crystal; space group; case; functional; remark; result
AlN; F-43m, No. 216; interstitial He at the intrinsic stacking fault on (111), in the q = 0 charge state; r2SCAN (VASP); -; "Bader charge of He at the lowest-energy site in the fault -0.1 e; closest helium–aluminum contact at the energetically preferred site inside the fault 1.975 Å; QTAIM charge of He at a site remote from the fault -0.1 e; d_min(He–Al) far from the fault 1.938 Å; relaxation volume far from the fault 3.4 Å3"
amorphous SiOC (9 at.% C, no H, modeled as Si42C10O64); -; one He atom, at rest in the lowest-energy site of one cell, centered 2.94 Å from the nearest atom of the pristine glass, shortest contact He–O 2.94 Å; r2SCAN+rVV10; the glass is a bond-switching model; "net atomic charge on He (Bader) -0.01 e; largest atomic displacement u_max (glass atoms only) 0.00 Å; distortion energy of the glass matrix 0.00 eV"
non-crystalline SiO2 with 1 mol of OH per 6 mol of Si (simulation cell Si36O75H6); -; one He atom, at one cell's lowest site, centred 3.2 Å from the nearest atom of the undisturbed glass, closest contacts He to O 3.20 Å and He to O 3.21 Å, at rest; r2SCAN+rVV10; the glass is a bond-switching model; "net atomic charge on He (Bader) -0.01 e; largest atomic displacement u_max (glass atoms only) 0.03 Å; distortion energy of the glass matrix 0.00 eV"
InGaZnO4 (amorphous); -; one He atom, transition state of the bottleneck hop in one glass model, through a ring of 3 Ga, 2 In, 1 Zn and 6 O, centred 1.22 Å from the closest atom of the undistorted host, tightest contact 2.02 Å from guest He to host O; r2SCAN+rVV10; "a learned potential made the glass; bonds of the glass change"; "net atomic charge on He (Bader) -0.04 e; largest atomic displacement u_max (glass atoms only) 1.08 Å; distortion energy of the glass matrix 0.73 eV; residual strain energy after gas removal 0.11 eV"
a-BN (sp²); -; one He atom, at rest in the lowest-energy site of one cell, centered 3 Å from the nearest atom of the pristine glass, shortest contact He–B 3.00 Å; r2SCAN+rVV10; the glass is a bond-switching model; "net atomic charge on He (Bader) -0.01 e; largest atomic displacement u_max (glass atoms only) 0.00 Å; distortion energy of the glass matrix 0.00 eV"
a-SiCN:H (21 at.% H, Si46N32C26H28); -; one He atom, at rest in the lowest-energy site of one cell, centered 2.19 Å from the nearest atom of the pristine glass, shortest contact He–H 2.20 Å; r2SCAN+rVV10; the glass is a bond-switching model; "net atomic charge on He (Bader) -0.02 e; largest atomic displacement u_max (glass atoms only) 0.05 Å; distortion energy of the glass matrix 0.00 eV"
Ga2O3 (amorphous); -; one He atom, transition state at a single cell's bottleneck: centre to nearest atom of the empty glass 1.83 Å, ring composition 4 Ga and 4 O, shortest guest–glass separation He···O 2.00 Å; r2SCAN+rVV10; a learned potential made the glass; "net atomic charge on He (Bader) -0.05 e; largest atomic displacement u_max (glass atoms only) 0.18 Å; distortion energy of the glass matrix 0.18 eV"
SiO2 (amorphous); -; one He atom, transition state at a single cell's bottleneck: centre to nearest atom of the empty glass 2.24 Å, ring composition 9 Si and 9 O, shortest guest–glass separation He···O 2.34 Å; r2SCAN+rVV10; a learned potential made the glass; "net atomic charge on He (Bader) -0.02 e; largest atomic displacement u_max (glass atoms only) 0.10 Å; distortion energy of the glass matrix 0.03 eV"